DFT results

Q: What does HSE give for a missing As atom near the Al2O3/In0.5Ga0.5As(001) interface, As-terminated on the In0.5Ga0.5As side (1.1 Å into the In0.5Ga0.5As from interface 1, the upper As-terminated (001) face of In0.5Ga0.5As against Al2O3, at a site bonded to 1 Al + 1 Ga + 1 In) (remark: one site in one model; one charge is only metastable; not converged with the cell's size; a charge may be bound only by the small cell; this method missed its lab check)?
A: The defect transition level (+1/0) above EV of In0.5Ga0.5As is 0.94 eV, the (+1/0) charge transition level below the CBM of In0.5Ga0.5As is -0.42 eV, the +1/0 CTL referenced to the VBM of amorphous Al2O3 is 5.01 eV and the (+1/0) charge transition level below the CBM of amorphous Al2O3 is 0.43 eV.